First-principles data

Within RPBE, transport of a substitutional Ru atom with an accompanying vacancy on the Ni sublattice along the Σ3 (111)[1$\bar{1}$0] symmetric tilt grain boundary of CsCl-prototype NiAl (remark: not checked against measurements) is found to have an energy of the defect at the boundary minus that of the same defect in bulk NiAl of -0.26 eV.
diffusion of the interstitial O along the coincidence interface of NiAl(110) with N-terminated wurtzite AlN(000-1) (8:11 heterointerface supercell, azimuthal angle 12.4°, misfit strain of 3.7% and -2.7% accommodated in AlN) was studied in PBEsol (remark: the same calculation in r2SCAN missed its lab check; an idealized interface; some host atoms leave their sites in the lowest form), where its energy of the defect at the boundary minus that of the same defect in bulk NiAl equals -2.75 eV.